Simulation summary

Task: estimate the learned potential, on a structure that it relaxed and DFT didn't result for a rhombohedral Mn₂Co₈Pt₁₀B(0001) slab (R3̄m) (slab: large).
Answer: ML-potential ΔE_ads(H₂O) on the ML-relaxed, not DFT-relaxed, structure -0.70 eV, ML-potential ΔE_ads(NH₃) on the ML-relaxed, not DFT-relaxed, structure -1.46 eV and E_ads(H₂O) − E_ads(NH₃) (MLIP energies, MLIP-relaxed geometry, no DFT relaxation) 0.75 eV

Q: What does HSE06 with spin-orbit coupling where it matters, at 300 K give for monoclinic IrSiS (P2₁/c) (carriers: holes)?
A: The density of states effective mass of holes calculated with the HSE06 hybrid functional is 0.58 m₀.

Q: What does DFT-r2SCAN give for He in an interstitial position (Heᵢ) in tetragonal EuOs₂P₂ (I4/mmm)?
A: The ΔM_tot of the cell on adding one He atom is 0.24 μB.

Q: What does DFT-r2SCAN give for the (0001) surface of Rb3BO3 (R-3c)?
A: The semilocal ionization energy is 1.33 eV and the semilocal EA is -0.87 eV.